When the reaction Ta(NH2)I2* → Ta(NH)I2* + H* on N-terminated ε-TaN(10-11) is calculated with optB88-vdW//rev-vdW-DF2 (remark: this method puts whole depositions too far uphill), the reaction energy with each species adsorbed separately is -1.44 eV.
We ran r²SCAN-D4//ωB97X-D3(BJ) on the gas-phase dissociative electron attachment e⁻ + GeH3(NEtMe) → GeH2(NEtMe)⁻ + H (remark: not checked against measurements) and found that its thermochemical threshold at 0 K is 1.73 eV.
We ran r²SCAN+rVV10 on the etch step *NiF + *F → NiF2(g) (the Ni is an adatom, and takes F from the terrace) on NiAl(110) bearing 4.3 F per nm² on the terrace (0.92 nm² cell) and found that its Bader charge of the reacting F at the TS is -0.88 e.
We ran LAK on r²SCAN geometries on an In atom (neighbours O at 2.12, 2.18, 2.20, 2.21 and 2.32 Å; nearest metal Ga at 3.02 Å; 3.52 Å from the defect) at an O vacancy holding one H (charge 0; as H on metal; the missing O was bonded to 2 In and 2 Zn; nearest metals Zn at 1.9 Å, In at 2.0 Å, In at 2.5 Å, Zn at 2.8 Å and In at 3.5 Å) in a-InGaZnO<sub>4</sub> (cooling rate 270 K/ps) (remark: a learned potential made the glass; this form is never the stable one in HSE06) and found that its N<sub>s</sub>↑ − N<sub>s</sub>↓ in the atom's PAW sphere is 0.007 electrons, its p-electron spin moment of the atom within its PAW sphere is 0.026 electrons and its d-projected spin population within the atomic PAW sphere is 0.016 electrons.
When the reaction Li* + F* + Sn(acac)2(g) → Li vacancy + Li(acac)(g) + SnF(acac)(g) at a top Li atom (originally bonded to 5 F) on (100) facet of LiF (1.18 nm² cell) is calculated with rev-vdW-DF2//r²SCAN+rVV10 (remark: r2SCAN+rVV10 missed its lab check on which materials etch), the overall reaction energy per atom removed is 2.90 eV.
When the aqueous cleavage of the B-O bond of [B(OH)F2-OSiH3]⁻ (a cluster model of borosilicate glass) by acid hydrolysis with H3O⁺ (3 further explicit waters, etchant at 1 mol/L, dissociative path) is calculated with DLPNO-CCSD(T)/CBS//B3LYP-D4 plus ωB97M-V/SMD solvation (remark: this method missed its lab check), the Gibbs free energy of the reactant complex relative to the separated reactants at 25 °C is 2.4 kJ mol⁻¹, the Gibbs energy of the first transition state relative to the separated reactants (B-O breaks, 25 °C) is 50.4 kJ/mol, the G<sub>INT</sub> − ΣG(isolated reactants) at 25 °C for the bond-broken intermediate with the vacated site unoccupied is 44.1 kJ mol⁻¹ and the G(product complex) − G(separated reactants) at 25 °C is 13.0 kJ mol⁻¹.
When the gas-phase reaction TiCl3(NHEt) → TiCl3(NH2) + C2H4 is calculated with CCSD(T)//PBE0-D3(BJ) (remark: not checked against measurements), the reaction enthalpy at 298 K is 84.4 kJ mol⁻¹.
When the point defect Si<sub>Ga</sub> in cubic gallium monophosphide (charge +1, no free-carrier scattering, 1e20 defects/cm³) is calculated with r²SCAN + T-matrix and Boltzmann transport (remark: this method missed its lab check on dopants that give free carriers), the average defect scattering rate of 0.5 THz phonons from mass contrast alone is 0.0032 ns⁻¹, the average defect scattering rate of 1 THz phonons from mass contrast alone is 0.054 ns⁻¹, the average defect scattering rate of 1.5 THz phonons from mass contrast alone is 0.30 ns⁻¹, the average defect scattering rate of 2 THz phonons from mass contrast alone is 1.2 ns⁻¹ and the average defect scattering rate of 3 THz phonons from mass contrast alone is 11 ns⁻¹.